{"formula": "Sr8Bi10O27", "sg": "R-3", "xc": "r²SCAN with the gap of HSE06, with independent particles", "thin-film extinction coefficient (k) at λ = 248 nm": 0.87, "thin-film refractive index (n) at λ = 248 nm": 2.13}
{"formula": "orthorhombic Y₃HfN₄", "sg": "No. 65", "xc": "G0W0@r²SCAN", "inelastic lifetime τ of 2 eV electrons in the G0W0 approximation [fs]": 6.8, "G0W0 electron inelastic mean free path at 2 eV [nm]": 5.3, "G0W0 electron inelastic mean free path at 5 eV [nm]": 1.3}
{"formula": "chalcopyrite AgAlTe₂", "xc": "Boltzmann equation in r²SCAN", "off-diagonal share of the lattice thermal conductivity at 300 K from r2SCAN Boltzmann transport [%]": 4.89, "ratio of largest to smallest principal lattice thermal conductivity at 300 K from the phonon Boltzmann equation at the r²SCAN level": 1.05, "minimum over directions of the lattice thermal conductivity κl at 300 K from r2SCAN Boltzmann transport [W/mK]": 1.59, "average relative linewidth ⟨Γ/ω⟩ at 300 K from the r2SCAN phonon Boltzmann equation [%]": 2.55, "average lattice thermal conductivity at 300 K (r2SCAN) [W/mK]": 1.64}
{"formula": "Ruddlesden–Popper Sr₃Sn₂O₇", "sg": "No. 36", "xc": "r2SCAN", "calculated smallest valence-to-conduction band separation at the same k-point [eV]": 3.31}
{"formula": "tetragonal Cd₄Te₂SeS", "sg": "No. 121", "xc": "AMSET without the carriers' screening of phonons (r²SCAN's bands fitted to HSE06's, with spin-orbit coupling)", "electron mobility at 900 K (AMSET) [cm² V⁻¹ s⁻¹]": 97, "(S²σ)_max (n-type, T = 900 K, AMSET) [μW/(cm K²)]": 4.7, "AMSET-predicted Seebeck coefficient α at 900 K for 10¹⁹ cm⁻³ electron doping [uV/K]": -188, "maximum n-type thermoelectric figure of merit at 900 K for an assumed κL": 0.33, "electron mobility μe at 900 K along the second-highest-mobility axis (AMSET) [cm² V⁻¹ s⁻¹]": 93, "Fröhlich scattering rate for electrons in the pristine material at 900 K [per ps]": 114.1}
{"formula": "monoclinic Ag₂Al₂SeS₃", "sg": "No. 5", "xc": "B3LYP", "formation enthalpy [eV per atom]": -1.00}
{"formula": "orthorhombic TiIrGe", "sg": "No. 62", "xc": "r2SCAN", "bulk modulus K [GPa]": 205}
{"formula": "monoclinic NdTm₃S₆", "sg": "No. 11", "xc": "r2SCAN", "modulus of elasticity in shear [GPa]": 39, "E [GPa]": 102}
{"formula": "cinnabar-type HgSe", "sg": "No. 154", "xc": "r2SCAN", "r2SCAN electronic dielectric constant": 10.11, "lab value": "HgSe (F-43m): electronic permittivity 12"}
{"formula": "monoclinic SrWN₃", "sg": "No. 14", "case": "(121)-oriented surface", "xc": "r²SCAN+rVV10", "γ_surf [J m⁻²]": 1.20}
{"formula": "rhombohedral KYTe₂", "sg": "No. 166", "case": "temperature: 300, mass of: K, mass: 204.4", "xc": "Boltzmann equation in r²SCAN+rVV10, with K's mass set to 204.4", "coherence fraction κC/(κP + κC) at 300 K from r2SCAN BTE calculations with one element's mass modified [%]": 2.69, "Γ_4ph/Γ_total of heat-carrying phonons at 300 K (r2SCAN, BTE, mass of one element changed) [%]": 9.6, "phonon mean free path at 50% cumulative lattice thermal conductivity at 300 K (BTE, r2SCAN, one element's mass changed) [nm]": 17.6, "κL along a at 300 K (BTE, r2SCAN, one element's mass modified) [W/mK]": 2.15, "b-direction κph at 300 K from the Peierls–Boltzmann equation at the r²SCAN level, with one element assigned a different atomic mass [W/mK]": 2.15, "lattice thermal conductivity along the c axis at 300 K (BTE, r2SCAN, one element's mass modified) [W/mK]": 1.64}
{"formula": "monoclinic Al₃AsSe₃", "sg": "No. 8", "case": "temperature: 300, grain: 1", "xc": "Boltzmann equation in r²SCAN", "directionally averaged lattice thermal conductivity κL at 300 K from the r2SCAN phonon BTE [W/mK]": 11.40, "minimum over directions of the lattice thermal conductivity κl at 300 K from r2SCAN Boltzmann transport [W/mK]": 7.49, "ratio of largest to smallest principal lattice thermal conductivity at 300 K from the phonon Boltzmann equation at the r²SCAN level": 2.28, "average relative linewidth ⟨Γ/ω⟩ at 300 K from the r2SCAN phonon Boltzmann equation [%]": 0.68, "off-diagonal share of the lattice thermal conductivity at 300 K from r2SCAN Boltzmann transport [%]": 0.45, "average lattice thermal conductivity at 300 K for a grain size of 1 nm (BTE, r2SCAN) [W/mK]": 0.535}
{"formula": "BaIn2Al2", "sg": "I4/mmm", "xc": "r2SCAN", "volume per atom [Å³/atom]": 26.7}
{"formula": "rhombohedral As₁₀Se₃", "sg": "No. 166", "xc": "r²SCAN+D4", "magnetization M [Bohr magnetons per atom]": 0.00}
{"formula": "trigonal InSiSe₃", "sg": "No. 162", "case": "temperature: 300, mass of: Se, mass: 127.6", "xc": "Boltzmann equation in r²SCAN+rVV10, with Se's mass set to 127.6", "coherence fraction κC/(κP + κC) at 300 K from r2SCAN BTE calculations with one element's mass modified [%]": 3.77, "Γ_4ph/Γ_total of heat-carrying phonons at 300 K (r2SCAN, BTE, mass of one element changed) [%]": 5.8, "phonon mean free path at 50% cumulative lattice thermal conductivity at 300 K (BTE, r2SCAN, one element's mass changed) [nm]": 50.2, "κL along a at 300 K (BTE, r2SCAN, one element's mass modified) [W/mK]": 4.47, "b-direction κph at 300 K from the Peierls–Boltzmann equation at the r²SCAN level, with one element assigned a different atomic mass [W/mK]": 4.47, "lattice thermal conductivity along the c axis at 300 K (BTE, r2SCAN, one element's mass modified) [W/mK]": 1.29}
{"formula": "tetragonal Sr₂ZnN₂", "sg": "No. 139", "xc": "HSE06", "calculated smallest valence-to-conduction band separation at the same k-point [eV]": 1.67, "calculated energy gap including spin-orbit interaction [eV]": 1.64}